LAK on r2SCAN geometries gives an O atom (bonded to 1 In and 3 Zn at 1.93 to 2.09 Å) in InGaZnO4 (amorphous, quench rate = 270 K/ps) (pristine, quenched model 7) (remark: such values missed their lab check; a learned potential made the glass) a quadrupole coupling C_Q of ¹⁷O of 2.56 MHz.